Simulation summary

orthorhombic Ga₂CuBa (space group No. 63) / r2SCAN / elastic-constant Debye temperature T_D: 251.4 K
K2Rb2CdP2 (space group R3m) / N12-SX / theoretical E_g: 1.49 eV
monoclinic FePSe (space group No. 14), Si incorporated on the P sublattice (Si_P), on 1 of 12 sublattice sites / HSE06 / theoretical largest gap near E_F: 0.423 eV / theoretical E_LUMO − E_HOMO: 0.000 eV
FeRh3Al2 (space group P4/mmm), (101) surface, 8.4 Å film / HSE06 (remark: doubtful: it includes the strain energy of another functional's geometry) / surface energy per unit area: 2.48 J/m²
monoclinic Al₂Ga₃InN₆ (space group No. 5) / PBEsol / m_e*: 0.19 mₑ
tetragonal AlBSb₂ (space group No. 122) / LAK / m_e*: 0.42 mₑ
tetragonal Ni₄PtCo₄ (space group No. 139) / EAM (force field) (remark: without LO-TO splitting) / highest phonon wavenumber at q = 0 (without LO–TO splitting): 282 cm⁻¹
monoclinic Fe₅O₈ (space group No. 12), (110) surface, thickness t = 4.8 Å / r²SCAN+rVV10 (remark: doubtful: it includes the strain energy of another functional's geometry) / surface energy per unit area: 1.06 J/m²
monoclinic Cd₄GeSiO₈ (space group No. 10), neutral O vacancy (V_O) (next to 1 Si), 28-atom supercell, elemental reference states / mBEEF (remark: doubtful: it includes the strain energy of another functional's geometry) / E_form: 4.11 eV
monoclinic Sn₃Ge₁₃ (space group No. 8), neutral Sn vacancy (V_Sn) (site 3 of 3), Sn-rich case, periodic cell with 48 atoms / LDA (remark: doubtful: it includes the strain energy of another functional's geometry) / E_form: 1.48 eV
monoclinic Cu₂La₂O₅ (space group No. 8), Cl incorporated on the O sublattice (Cl_O) (5-fold site), on 1 of 20 sublattice sites / PBEsol / electronic density of states near the Fermi level (within about 0.4 eV): 0.361 states/eV per atom / spin polarisation of the electronic states near the Fermi level: -19.95 % / total spin moment m_s of the cell: 2.381 μ_B / highest spin moment of any atom: 0.302 μ_B
monoclinic Ga₃In₂P₅ (space group No. 5), neutral Ga vacancy (V_Ga) (site 2 of 2), calculated in a cell of 30 atoms / r2SCAN / average outward breathing displacement of the defect's nearest neighbours: -0.148 Å / largest atomic shift in the host crystal: 0.241 Å
rhombohedral Ni₃Co₃Fe (space group No. 160) / optPBE-vdW (remark: doubtful: it includes the strain energy of another functional's geometry) / heat of formation: 0.04 eV atom⁻¹
cubic Mn₈CN (space group No. 225) / MACE-MPA-0 (machine-learned potential) / transverse elastic wave velocity in the polycrystal: 3.718 km/s / elastic-constant Debye temperature T_D: 556.9 K
MoPt3 (space group I4/mmm), (100) surface, 7.7 Å film / r2SCAN / vacuum work function: 5.35 eV
cubic NiFr₂Cl₆ (space group No. 225), (110) surface, thickness t = 10.9 Å / HSE06 / avg. NN distance r_NN: 2.539 Å / extent of the slab's atomic coordinates along the surface normal: 10.39 Å / minimum nearest-neighbour distance: 2.206 Å
cubic SnNiRhHf (space group No. 216), (110) surface, thickness t = 9.0 Å / HSE06 / electronic density of states near the Fermi level (within about 0.2 eV): 0.453 states/eV per atom
tetragonal AlGa₃Cu₄Sc₂ (space group No. 115), Fe incorporated on the Al sublattice (Fe_Al), on 1 of 4 sublattice sites / MACE-MPA-0 (machine-learned potential) / substitution energy: 1.32 eV
tetragonal Al₂BaGe₂ (space group No. 139), (101) surface, thickness t = 16.1 Å / HSE06 / electronic density of states near the Fermi level (within about 0.2 eV): 0.195 states/eV per atom
orthorhombic In₃P₂As (space group No. 31) / PBEsol (remark: without LO-TO splitting) / highest phonon wavenumber at q = 0 (without LO–TO splitting): 329 cm⁻¹
trigonal Ta₅HfC₆ (space group No. 164), Zr incorporated on the Hf sublattice (Zr_Hf), on 1 of 4 sublattice sites / HSE06 / electronic density of states near the Fermi level (within about 0.4 eV): 0.252 states/eV per atom
hexagonal Ga₃Co₂Ti₃ (space group No. 189), (10-10) surface, thickness t = 5.7 Å / PBEsol / electronic density of states near the Fermi level (within about 0.2 eV): 0.799 states/eV per atom
orthorhombic NiPdY₆ (space group No. 26), Sc incorporated on the Y sublattice (Sc_Y) (site 2 of 4), on 1 of 24 sublattice sites / r2SCAN / a: 9.723 Å / lattice constant b: 6.454 Å / lattice parameter c: 6.901 Å / average bond length at the dopant site (2 nearest neighbors): 2.703 Å / per-atom volume change ΔV/V_0: -0.974 %
orthorhombic Mn₂CrSrF₈ (space group No. 65), (010) surface, thickness t = 11.1 Å / SevenNet-l3i5 (machine-learned potential) (remark: not the ground state) / surface energy per unit area: 0.35 J/m²
RbK3Au2P2 (space group Pm), Cs substituting for K (site 2 of 3), 1 in 12 / DD-r²SCANH / theoretical largest gap near E_F: 1.935 eV / theoretical E_LUMO − E_HOMO: 1.935 eV
Hf2Pt2InSb (space group I-42d) / r2SCAN / bulk modulus B_0: 150 GPa
trigonal Pb₆CdZnZr₁₀ (space group No. 162) / LAK (remark: doubtful: it includes the strain energy of another functional's geometry) / E_mix (ref. Zr₅CdPb₃ and Zr₅ZnPb₃, both P63/mcm): 3.661 meV/atom
tetragonal GaInCdGeN₄ (space group No. 82) / PBEsol (remark: doubtful) / static dielectric constant κ: 13.2
rhombohedral VNb₄TaN₆ (space group No. 146), Ti incorporated on the vanadium sublattice (Ti_V), on 1 of 4 sublattice sites / HSE06 / substitution energy: -1.18 eV
M'-yttrium tantalate, Sn incorporated on the Y sublattice (Sn_Y), on 1 of 4 sublattice sites / r²SCAN+rVV10 / total spin moment m_s of the cell: 1 μ_B / highest spin moment of any atom: 0.237 μ_B
orthorhombic dicopper trioxide (Cu₂O₃) (space group No. 43), (010) surface, thickness t = 11.9 Å / HSE06 / theoretical E_g^dir: 1.572 eV
FePd2Cu, (100) film, about 8 Å thick ({110} on the underlying tetragonal axes), with Zn for the outermost Cu / HISS (remark: doubtful: the cells may be in different spin or electronic states, so their differences needn't come from the stated change) / net spin moment: 0.97 μ_B/atom